{"compound": "Mg2InPN4 (110) surface", "space_group": "Pmn21, No. 31", "system": "terminated by In over N, from the bulk band edges", "method": "hybrid DFT (HSE06)", "EA [eV]": 1.7}
{"compound": "BaMn2As2 (101) surface", "space_group": "I4/mmm, No. 139", "system": "terminated by As over Mn, from the bulk band edges", "method": "hybrid DFT (HSE06)", "EA [eV]": 3.9}
{"compound": "MgHfF6", "space_group": "Fm-3m, No. 225", "method": "DFT (r2SCAN)", "calculated SOC-corrected minimum direct gap [eV]": 8.36}
{"compound": "α-Al4SiC4", "system": "Al_Si", "method": "r2SCAN with HSE06 band edges", "unpaired electron number in the q = 0 state": 1, "unpaired electron number in the q = -1 state": 0.00}
{"compound": "SrCrF6", "space_group": "C2/m", "system": "(11-1) surface, ending in 2 F over SrCrF2", "method": "r2SCAN+U", "energy of occupied surface states above the valence band maximum [eV]": 0.15, "average surface stress (fxx + fyy)/2 (positive in tension) [N/m]": 1.3}
{"compound": "NaTa3O8", "space_group": "Ibam, No. 72", "system": "Cl_O, 8j site at (0.01, 0.83, 0), most favorable growth conditions for the defect", "method": "r2SCAN with HSE06 band edges", "remark": "further charges may be stable", "E_form at the VBM (q = +1) [eV]": -2.12}
{"compound": "Pb2ZrTiO6", "space_group": "P4mm, No. 99", "system": "V_Ti, in the growth environment that most promotes this defect", "method": "r2SCAN with HSE06 band edges", "remark": "further charges may be stable", "E_form at the VBM (q = +4) [eV]": 3.09, "E_form at the VBM (q = +3) [eV]": 3.65, "E_form at the VBM (q = +2) [eV]": 4.20, "E_form at the VBM (q = +1) [eV]": 4.64, "E_form at the VBM (q = 0) [eV]": 5.19, "E_form at the VBM (q = -1) [eV]": 6.05}
{"compound": "Y5Ge1.5Si1.5", "space_group": "P63/mcm, No. 193", "system": "configurationally random alloy", "method": "DFT (r2SCAN)", "ΔEf [eV per atom]": -0.9}
{"compound": "BaCa2(CO3)2F2", "space_group": "Cmcm", "system": "(111) surface, ending in O over O and CaC", "method": "DFT (r2SCAN)", "energy of occupied surface states above the valence band maximum [eV]": 0.37, "average surface stress (fxx + fyy)/2 (positive in tension) [N/m]": 0.3}
{"compound": "NaP15", "space_group": "P-1, No. 2", "system": "S_P, Wyck. 2i, x/a = 0.11, y/b = 0.91, z/c = 0.35", "method": "r2SCAN+rVV10 with HSE06 band edges", "emission linewidth at 300 K for hole capture by the 0 charge state [eV]": 0.45}
{"compound": "clinopyroxene MgGeO3", "space_group": "C2/c, No. 15", "system": "Al_Mg, crystallographic site 4e at (0, 0.09, 0.25), synthesis conditions most favoring the defect", "method": "r2SCAN with HSE06 band edges", "remark": "further charges may be stable", "defect formation energy with EF halfway between the VBM and CBM [eV]": -0.46}
{"compound": "BiAlS2 (100) surface", "space_group": "C2/c, No. 15", "system": "terminated by half a layer of Bi over S", "method": "DFT (r2SCAN)", "specific surface energy [J m-2]": 0.5}
{"compound": "Hf5Si3 (10-11) surface", "space_group": "P63/mcm, No. 193", "system": "terminated by 2 Hf over Si and, on the other side, terminated by Si over Hf", "method": "DFT (r2SCAN)", "mean surface energy γ [J m-2]": 2.24, "half the trace of the mean surface stress tensor (tensile positive) [N/m]": 1.9}
{"compound": "antiperovskite Ti3AlN", "system": "isolated Au impurity", "method": "DFT (r2SCAN)", "remark": "it replaces Al", "dissolution enthalpy under solute-saturated conditions [eV]": -0.31, "volume difference relative to the pure host [Å³ per solute atom]": 0.1}
{"compound": "Zn3P2S8", "space_group": "P-4n2, No. 118", "system": "Al_Zn, 4h position, fractional coordinates 0, 0.5, 0.02, optimal growth conditions for forming this defect", "method": "r2SCAN with HSE06 band edges", "E_form at the VBM (q = +1) [eV]": -0.60, "E_form at the VBM (q = 0) [eV]": 1.86, "E_form at the VBM (q = -1) [eV]": 4.11, "E_form at the VBM (q = -2) [eV]": 7.13, "E_form at the VBM (q = -3) [eV]": 10.69}
{"compound": "K3VO3S", "space_group": "P21/m, No. 11", "system": "Mo_V", "method": "DD-RSH-CAM", "remark": "further charges may be stable", "(+1/0) thermodynamic transition level above the valence band edge [eV]": 3.72, "(+1/0) thermodynamic transition level below the conduction band edge [eV]": 2.69}